First-principles data

## tetragonal ZrTiNi<sub>2</sub>Ge<sub>2</sub> (space group P-4m2)
MS-PBEl results
energy of mixing from TiNiGe and ZrNiGe in the F-43m structure: 19.12 meV/atom